DFT results

gas-phase reaction of Ru(dmbd)(CO)₂ with H₂S yielding RuH(dmbd)(SH)(CO)₂ via oxidative addition, dmbd: 2,3-dimethylbutadiene; ωB97X-D3(BJ) (remark: a species has a lower, rearranged form; the path may end in a higher isomer of the product); S-H distance (broken bond, in the product): 4.00 Å; S-H Mayer bond order (broken bond, in the product): 0.03; Ru-S distance (new bond in the product): 2.46 Å; Ru-S Mayer bond order (new bond in the product): 0.88; Ru-H distance (new bond in the product): 1.60 Å; Ru-H Mayer bond order (new bond in the product): 0.77